Calculated properties

adsorbed CH3CHI on the ruthenium (0001) surface already bearing 1.9 methylcyclopentadienyl groups per square nanometer, lateral cell area: 1.59 nm² / RPBE//rev-vdW-DF2 (remark: the same calculation in rev-vdW-DF2 missed its lab check on clean surfaces; an adsorbed state may be short-lived; the clean surface's cell may differ in width) / change in adsorbate binding energy from the clean surface (positive = weakened, negative = strengthened) 0.07 eV
Rh(CH2CHCHCH2)Cp adsorbed on Rh(211) precovered with 7.3 CO per nm², 1.78 nm² cell / r²SCAN+rVV10//rev-vdW-DF2 (remark: the same calculation in rev-vdW-DF2 missed its lab check on clean surfaces; the slab's lower magnetic state isn't used; it binds differently on the clean surface) / change in adsorbate binding energy from the clean surface (positive = weakened, negative = strengthened) 0.76 eV
atomic I on MeCp-precovered (1.9 nm⁻²) Ir(111), lateral cell area: 1.61 nm² / optB88-vdW//rev-vdW-DF2 (remark: the same calculation in rev-vdW-DF2 missed its lab check on clean surfaces; the clean surface's cell may differ in width) / change in adsorbate binding energy from the clean surface (positive = weakened, negative = strengthened) 0.15 eV
SiH3N(CH3)2/CoSi(100) (Co/Si termination, Cp precoverage 1.9 nm⁻²), lateral cell area: 1.56 nm² / r²SCAN+rVV10//rev-vdW-DF2 (remark: the same calculation in rev-vdW-DF2 missed its lab check on clean surfaces; it may split as it lands; an adsorbed state may be short-lived; the slab's lower magnetic state isn't used; the clean surface's cell may differ in width) / change in adsorbate binding energy from the clean surface (positive = weakened, negative = strengthened) 0.19 eV
Al(CH3)3 on (CH3)3CN/Mo(110) at a precoverage of 2.9 (CH3)3CN/nm², lateral cell area: 1.75 nm² / r²SCAN+rVV10//rev-vdW-DF2 (remark: the same calculation in rev-vdW-DF2 missed its lab check on clean surfaces; an adsorbed state may be short-lived; the clean surface's cell may differ in width) / change in adsorbate binding energy from the clean surface (positive = weakened, negative = strengthened) 1.12 eV
Al(dmap)(CH3) adsorbed on Al-terminated θ-CuAl2(001) precovered with 3.3 dmap per nm², 1.83 nm² cell, dmap: 1-dimethylamino-2-propoxide / r²SCAN+rVV10//rev-vdW-DF2 (remark: the same calculation in rev-vdW-DF2 missed its lab check on clean surfaces; the clean surface's cell may differ in width; it binds differently on the clean surface) / change in adsorbate binding energy from the clean surface (positive = weakened, negative = strengthened) 2.54 eV